| formula | case | method | remark | 0 K thermochemical limit for the reaction [eV] |
|---|---|---|---|---|
| process WF5Cl(g) + e⁻ → WF5(g) + Cl⁺(g) + 2e⁻ | - | r2SCAN-D4//ωB97X-D3(BJ) | not checked against measurements | 16.69 |
| gas-phase dissociative ionization e⁻ + Ni(CO)3(CNMe) → Ni(CO)2(CNMe)⁺ + CO + 2 e⁻ | CNMe: methyl isocyanide | r2SCAN-D4//ωB97X-D3(BJ) | not checked against measurements; the double hybrid and the other functionals disagree | 8.90 |
| gas-phase dissociative attachment (e + C2F3Br → CF2⁻ + CFBr) | parent molecule: bromotrifluoroethylene | CCSD(T)//ωB97X-D3(BJ) | not checked against measurements | 3.36 |
| gas-phase dissociative electron attachment e⁻ + InMe2(SMe) → InMe(SMe)⁻ + CH3 | - | ωB97M-V//ωB97X-D3(BJ) | not checked against measurements | 0.85 |